formula; space group; system; theory; strain energy Es [meV/atom]; axial stress under uniaxial loading (tensile positive) [GPa]
PdSe; P42/m; +2% uniaxial strain along [100]; MACE-MPA-0 (machine-learned potential); 1.535; 1.200